crystal	symmetry	case	theory	remark	result	experiment
Fe-Pd-Al compound FePd3Al4	P4/mmm, no. 123	-	GGA-PBEsol	-	density of states within about 0.2 eV of the Fermi level 0.373 states/eV per atom; shear modulus (Hill average) 77.79 GPa; Young's modulus (Hill average) 203.5 GPa; elastic constant C11 252.6 GPa; elastic constant C12 133.2 GPa; elastic constant C13 144.9 GPa	-
zirconium silicide Zr2Si	P-62m, no. 189	-	GGA-PBEsol	-	density of states within about 0.2 eV of the Fermi level 0.788 states/eV per atom	-
Pt-Al-Pb compound PtAlPb	F-43m, no. 216	-	PBEsol+SOC	-	density of states within about 0.2 eV of the Fermi level 0.315 states/eV per atom; mean Fermi velocity 9.168 10⁵ m/s	-
Sr-Pd-In compound SrPd2In	P63/mmc, no. 194	-0.5% uniaxial strain along [11-20]	r2SCAN meta-GGA	-	density of states within about 0.2 eV of the Fermi level 0.458 states/eV per atom; energy relative to the unstrained cell 0.094 meV/atom; uniaxial stress, positive in tension -0.327 GPa	-
Mn-Ni-Ga compound MnNi2Ga	P4/mmm, no. 123	on the lattice of MnIr2Ga	r²SCAN-L	-	density of states within about 0.2 eV of the Fermi level 0.697 states/eV per atom; mean Fermi velocity 3.369 10⁵ m/s; spin polarisation near the Fermi level -44.38 %; largest spin moment on one atom 3.840 μB	unstrained MnNi2Ga (L2_1, Fm-3m): ordered moment 2.74 μB (for Mn, extrapolated to 0 K by fit, polarised neutron scattering)
rhenium rhodium cobalt silicide ReRhCoSi	F-43m, no. 216	on the lattice of MnRhCoSi	OFR2	-	density of states within about 0.2 eV of the Fermi level 1.385 states/eV per atom; mean Fermi velocity 2.178 10⁵ m/s; spin polarisation near the Fermi level -39.76 %; largest spin moment on one atom 1.093 μB	-
Ba-Ag-Zn-Al compound BaAgZnAl2	Imm2, no. 44	-	HSE06 hybrid DFT	-	density of states within about 0.2 eV of the Fermi level 0.553 states/eV per atom	-
B1 CdSe	-	+2.4% biaxial strain in the (110) plane, other dimensions held	AM05	-	density of states within about 0.2 eV of the Fermi level 0.320 states/eV per atom; mean Fermi velocity 3.914 10⁵ m/s; energy relative to the unstrained cell 10.46 meV/atom; mean in-plane stress, positive in tension 3.241 GPa	-
Sc-Cu-In compound Sc2CuIn	P4/mmm, no. 123	on the lattice of Sc2AuIn	BLYP	-	density of states within about 0.2 eV of the Fermi level 0.960 states/eV per atom; mean Fermi velocity 2.766 10⁵ m/s	-
Ag-Cu-Al compound Ag2Cu3Al2	C2/m, no. 12	-	r²SCAN+SOC	-	density of states within about 0.2 eV of the Fermi level 0.248 states/eV per atom	-
Ba2Cu2In	Immm	on the lattice of Ba2Ag2In	HSEsol	-	density of states within about 0.2 eV of the Fermi level 0.612 states/eV per atom	-
Zr-Cu compound Zr3Cu2	I4/mmm, no. 139	at 4 GPa	HSEsol	-	density of states within about 0.2 eV of the Fermi level 0.572 states/eV per atom	-
palladium nickel indium antimonide PdNi2InSb	P3m1, no. 156	at 7.5 GPa	mBEEF	-	density of states within about 0.2 eV of the Fermi level 0.460 states/eV per atom	-
Pb5Sn3	R3m	-	r²SCAN+rVV10	-	density of states within about 0.2 eV of the Fermi level 0.176 states/eV per atom	-
scandium boride Sc2B	P-3m1, no. 164	on the lattice of Sc2C	DFT-LDA	-	density of states within about 0.2 eV of the Fermi level 1.392 states/eV per atom; mean Fermi velocity 2.201 10⁵ m/s	-
titanium germanide Ti2Ge	P4/nmm, no. 129	-	HSE06 hybrid DFT	-	density of states within about 0.2 eV of the Fermi level 0.639 states/eV per atom	-
Cr3Si-type V3Ge	-	+1.2% uniaxial strain along [110]	HISS	-	density of states within about 0.2 eV of the Fermi level 0.750 states/eV per atom; energy relative to the unstrained cell 0.707 meV/atom; uniaxial stress, positive in tension 1.801 GPa	-
ScPdAg	I4mm	-	HISS	-	density of states within about 0.2 eV of the Fermi level 0.478 states/eV per atom; mean Fermi velocity 5.490 10⁵ m/s	-
1T-TiS2	-	-1% uniaxial strain along [11-20]	DFT-LDA	-	density of states within about 0.2 eV of the Fermi level 0.240 states/eV per atom; mean Fermi velocity 3.954 10⁵ m/s; energy relative to the unstrained cell 0.883 meV/atom; uniaxial stress, positive in tension -1.563 GPa	-
Ge2 Ir1 La1 Sn1	I4mm, no. 107	-	GGA-PBEsol	-	density of states within about 0.2 eV of the Fermi level 0.365 states/eV per atom; shear modulus (Hill average) 39.34 GPa; Young's modulus (Hill average) 105.2 GPa; elastic constant C11 172.6 GPa; elastic constant C12 77.52 GPa; elastic constant C13 76.14 GPa	-
Y-Pd compound YPd	Cmcm, no. 63	+2.4% uniaxial strain along [010], other dimensions held	TPSS	-	density of states within about 0.2 eV of the Fermi level 0.710 states/eV per atom; mean Fermi velocity 4.623 10⁵ m/s	-
La-Co-Sn compound LaCoSn5	P4/mmm, no. 123	-	HSE06 hybrid DFT	-	density of states within about 0.2 eV of the Fermi level 0.502 states/eV per atom; shear modulus (Hill average) 35.47 GPa; Young's modulus (Hill average) 91.63 GPa; elastic constant C11 118.4 GPa; elastic constant C12 57.33 GPa; elastic constant C13 42.86 GPa	-
Zn-Sn-Bi compound ZnSnBi2	I-42d, no. 122	-1.5% uniaxial strain along [001]	DFT-LDA	-	density of states within about 0.2 eV of the Fermi level 0.115 states/eV per atom; energy relative to the unstrained cell 0.837 meV/atom; uniaxial stress, positive in tension -0.543 GPa	-
EuAg3Ga	I4mm	-	GGA-PBEsol	-	density of states within about 0.2 eV of the Fermi level 0.993 states/eV per atom; spin polarisation near the Fermi level 55.78 %; largest spin moment on one atom 6.802 μB	-
Hf-Ru-Co-Al compound HfRuCoAl	F-43m, no. 216	-	GGA-PBEsol	-	density of states within about 0.2 eV of the Fermi level 0.111 states/eV per atom; shear modulus (Hill average) 108.0 GPa; Young's modulus (Hill average) 275.3 GPa; elastic constant C11 357.1 GPa; elastic constant C12 126.9 GPa; elastic constant C44 103.5 GPa	-
ordered PtS0.5Se0.5Te	R3m, no. 160	-	GGA-PBEsol	-	density of states within about 0.2 eV of the Fermi level 0.660 states/eV per atom	-
Y-Cu-Zn compound YCuZn	Cmcm, no. 63	on the lattice of YPdZn	r2SCAN meta-GGA	-	density of states within about 0.2 eV of the Fermi level 0.607 states/eV per atom; Drude plasma energy (mean over directions) 4.594 eV; resistivity times mean free path, ρλ (mean over directions) 12.38 10⁻¹⁶ Ω m²	-
lanthanum magnesium zinc nitride La2MgZnN	P4/mmm, no. 123	at 1.5 GPa	HSE06 hybrid DFT	-	density of states within about 0.2 eV of the Fermi level 0.559 states/eV per atom	-
copper silicide Cu3Si2	C2/m, no. 12	-	r2SCAN meta-GGA	-	density of states within about 0.2 eV of the Fermi level 0.247 states/eV per atom; shear modulus (Hill average) 50.42 GPa; Young's modulus (Hill average) 134.5 GPa; Drude plasma energy (mean over directions) 7.700 eV; resistivity times mean free path, ρλ (mean over directions) 9.110 10⁻¹⁶ Ω m²; Poisson's ratio (Hill average) 0.334	-
niobium tungsten molybdenum carbide NbW2MoC4	Cmm2, no. 35	-	HSE06 hybrid DFT	-	density of states within about 0.2 eV of the Fermi level 0.285 states/eV per atom	-
C4 Cr2 Si1 Zr1	P3m1, no. 156	on the lattice of TiCr2SiC4	HSE06 hybrid DFT	-	density of states within about 0.2 eV of the Fermi level 0.152 states/eV per atom	-
Ti-Mo compound TiMo5	P-3m1, no. 164	-	GGA-PBEsol	doubtful	density of states within about 0.2 eV of the Fermi level 0.504 states/eV per atom	-